When alpha-quartz silicon(IV) oxide (P3_121) is calculated with PW91 (remark: doubtful: it includes the strain energy of another functional's geometry), the energy relative to the rutile structure is -186.2 meV/atom.